Task: estimate the r²SCAN+rVV10 result for Na4PbSi2Se6 (space group No. 5).
Answer: mean Bader charge on sodium atoms 0.86 e, mean Bader charge on lead atoms 0.98 e, mean Bader charge on silicon atoms 1.68 e and mean Bader charge on selenium atoms -1.30 e